O/Ru(0001) after exposure to 1 L of O2 at 350 K by BEEF-vdW (VASP) → differential O adsorption energy at the final coverage -2.68 eV, average O adsorption energy -2.69 eV
oxygen on a monolayer of Pt on Pt on Pd(111) at -2% strain by r²SCAN (our DFT code, four layers) → oxygen adsorption energy (θ = 1/4 ML) -1.01 eV, change in surface work function upon adsorption of 1/4 ML 0.03 eV
As-on-Si defect in atomic layer 2 (site 3, next to 4 Si atoms) of the Si/amorphous Ni0.50Si0.50 junction, sample 4 by PET-MAD (a learned potential, unrelaxed) → segregation energy with respect to a bulk site -0.281 eV
O/Co(0001) after exposure to 30 L of O2 at 400 K by BEEF-vdW (VASP) → differential O adsorption energy at the final coverage -2.04 eV, average O adsorption energy -2.31 eV
atomic oxygen on the Al(111) surface by HSE06 (our DFT code, free layers: 2, k points: 12, layers: 4) → oxygen adsorption energy (θ = 1/4 ML) -4.41 eV, oxygen adsorption energy for the coverage step from 1/4 to 1/2 ML -4.72 eV, E_ads(O) from 1/2 to 1 ML -5.06 eV
Ga diffusion along Si⁴⁺–O–Si⁴⁺ in a-SiO2 with one VO (crossing 47, ∠Si–O–Si = 167°) by HSE06 → formation energy referenced to the atom in crystalline Si 2.67 eV, total-energy change for the migration step -0.136 eV, diffusion barrier 0.0191 eV
Sb for Si in the film (site 11, with 6 Ti, 1 Ge and 2 Si as neighbours) at a contact of amorphous Ti0.50(Si,Ge)0.50 on Si0.5Ge0.5, sample 4 by PET-MAD (a learned potential, unrelaxed) → segregation energy with respect to a bulk site 0.873 eV
O2 on Pd(111) precovered with 1/2 ML O by the mean of r²SCAN and BEEF-vdW → Ea for O2 dissociation 1.9 eV, E_ads(O2, dissociative) 0.691 eV
gallium interstitial at site 1 (1 Ti, 3 Ge and 1 Si neighbours) in an amorphous Ti0.50(Si,Ge)0.50 contact layer on Si0.5Ge0.5 (sample 11) by r²SCAN (VASP, relaxed) → segregation energy with respect to a bulk site -0.0863 eV, ΔΦBn -0.0369 eV, excess volume introduced by the dopant 1.31 Å^3
a (10-14) grain boundary in Ru, second form, with S for its roomy atom by PET-MAD (a learned potential) → energy of segregation per defect -0.339 eV, interfacial energy of the grain boundary 1.39 J/m², excess free volume 0.827 Å
Sn for Si in the film (site 3, with 5 Ti and 2 Si as neighbours) at a contact of amorphous Ti0.50Si0.50 on Si, sample 23 by r²SCAN (VASP, relaxed, force limit: 0.01) → segregation energy with respect to a bulk site -0.429 eV, ΔΦBn -0.0486 eV, excess volume introduced by the dopant 4.21 Å^3
O/Ir(111) (ε = +3%) by HSE06 (VASP) → oxygen adsorption energy (θ = 1/4 ML) -1.50 eV, change in surface work function upon adsorption of 1/4 ML 0.17 eV
O hopping along Si⁰-Si¹⁺-O at a Si(001)/SiO2 interface, model A (entry 29: Si-Si 2.37 Å, Si-O-Si 141°) at -3.0% strain by PET-MAD (a learned potential) → total-energy change for the migration step 4.65 eV, diffusion barrier 4.85 eV
Ga for Si in plane 2 (site 1, with 4 Si as neighbours) at a contact of amorphous Ti0.50Si0.50 on Si, sample 15 by PET-MAD (a learned potential, unrelaxed) → segregation energy with respect to a bulk site -0.152 eV
B hopping along Si³⁺-O-Si³⁺ at a Si(110)/SiO2 interface, model E (across 21: Si-O-Si 139°) with charge +1 by HSE06 → formation energy referenced to the atom in crystalline Si and the host in the same charge state 1.22 eV, total-energy change for the migration step -0.152 eV, diffusion barrier 1.59 eV
Ga for Si in plane 4 (site 2, with 4 Si as neighbours) at a contact of amorphous Co0.50Si0.50 on Si, sample 2 by r²SCAN (our DFT code, unrelaxed, k points: 4) → segregation energy with respect to a bulk site -0.193 eV, ΔΦBn 0.414 eV
Si migration via O-Si⁴⁺-O at the Si(110)/SiO2 interface (model D, around site 29, Si-O-Si angles 158° and 144°) by r²SCAN (CP2K, relaxed) → formation energy referenced to the atom in crystalline Si 4.43 eV, total-energy change for the migration step -1.17 eV
substitutional As at the Ge site with 1 Ti and 3 Si neighbours (site 3) in the amorphous layer of the a-Ti0.50(Si,Ge)0.50/Si0.5Ge0.5 contact (sample 7) by r2SCAN → excess volume introduced by the dopant -0.667 Å^3, residual energy (dopant removed) 0.00010 eV, magnitude of the volume change remaining once the dopant is removed 0.083 Å^3